DFT results

- 3-hexyne adsorbed on amorphous SiO2 with 4.1 OH per nm², molecularly adsorbed at 0.69 per nm²: HSE06-D3//r2SCAN+rVV10 (remark: the same calculation in r2SCAN+rVV10 missed its lab check; one small patch, and a learned potential made the glass; the surface is metastable, as it has a lower form) adsorption energy (negative if bound) -0.94 eV